Calculations on 4H-SiC (P63mc) with Zn on 2.78% of the C sites (1.3×10²¹ cm⁻³) (periodic array of neutral dopants, site beside 4 Si (hexagonal), at the undoped r2SCAN lattice, site symmetry 3m, no spin-orbit coupling) with LAK on r²SCAN geometries (remark: not checked against measurements; another form is close in energy, and other methods may prefer it) yield a calculated mean energy of the third-lowest minority-spin impurity band in the gap (above the valence band edge) of 2.63 eV, a calculated bottom of the third-lowest minority-spin impurity band in the gap (above the valence band edge) of 2.27 eV, a calculated top of the third-lowest minority-spin impurity band in the gap (above the valence band edge) of 2.92 eV, a filling of the third-lowest minority-spin impurity band in the gap of 0.0 %, a share on Zn of the third-lowest minority-spin impurity band in the gap of 28 % and a share on Zn's neighbors of the third-lowest minority-spin impurity band in the gap of 31 %.